| Compound | Space group | Case | Theory | Result |
|---|---|---|---|---|
| CdBiS₂Br | C2/m, monoclinic | (010)-oriented surface, 4.0 Å slab | r²SCAN | ⟨d_NN⟩ 2.580 Å; geometric slab thickness excluding atomic radii 3.106 Å; smallest interatomic separation 2.541 Å |
| Ga₂TeSe | - | atomically thin sheet | PBE | a-axis length 3.981 Å; thickness t measured between outermost atomic centres 4.920 Å |
| LaPd₂Ge₂ (lanthanum palladium germanide) | I4/mmm, tetragonal | (100)-oriented surface, 4.3 Å slab | r²SCAN | E_vac − E_F 4.06 eV |
| In3Ga2Al3N8 | P3m1 | neutral Ga-on-In antisite (site 1 of 3), 48-atom cell, from the pure elements | PBE | defect formation enthalpy ΔH_f -1.58 eV |
| InAlN₂ (indium aluminum nitride) | Cm, monoclinic | (010)-oriented surface, 5.0 Å slab | r²SCAN | EA 4.24 eV |
| In₂Ga₃P₅ (indium gallium phosphide) | Cm, monoclinic | - | PET-MAD-S 1.6 (machine-learned potential) | Debye temperature from elastic constants 361.3 K |
| HfPtS₂Se₂ | Pm, monoclinic | neutral point defect S_Pt, cell size N_atoms = 24 | mBJ | calculated maximum bandgap in the neighbourhood of the Fermi energy 1.045 eV; calculated energy gap between occupied and unoccupied states 1.045 eV |
| InScO₃ (indium scandium oxide) | C2/m, monoclinic | (100)-oriented surface, 11.5 Å slab | PBEsol | EA 4.16 eV |